Calculated properties

## Au$_2$TaF$_3$ [Pm]
r²SCAN results
mass per unit volume: 10.25 g/cc
decomposition energy (negative if stable): 68 meV per atom
E$_{coh}$ per atom: 4.94 eV/atom
D(E$_F$): 0.16 per eV per atom